| crystal | symmetry | system | functional | remark | result |
|---|---|---|---|---|---|
| MnNa₂O₄Sn | P2/m, #10 | opposite spins on successive (010) layers | HSE06 hybrid DFT | - | net spin moment 0.00 μB/atom |
| RuScZn₅ | P4/mmm, #123 | (001)-plane biaxial strain: +2.4% | r2SCAN meta-GGA | doubtful | longest Sc–neighbour distance in the first coordination sphere 3.142 Å |